Calculated properties

* H_i near the a-La2O3/a-SiO2 interface, 2.8 Å deep in the a-La2O3 layer measured from interface 1, with bonds to 1 La and 1 O when charged +1, and to 4 La when charged -1: HISS (remark: one site in one model; a metastable level in HSE06; the H stays a proton, with its electrons on the stack's own atoms; the same calculation in HSE06 missed its lab check) transition level above valence band of amorphous La2O3 (+1/0) 4.66 eV